{"formula": "4H-carborundum", "sg": "P63mc", "case": "substitutional Li on the C site, 4H, C(k) site, q = -1, off-center Li (vacancy-interstitial-like), no phonon-carrier scattering, n_def = 1×10²⁰ cm⁻³, orientational average", "xc": "r2SCAN + T-matrix and Boltzmann transport", "remark": "this method missed its lab check on dopants that give free carriers", "phonon thermal conductivity at 300 K with the defect's mass mismatch but unchanged force constants [W/m-K]": 424}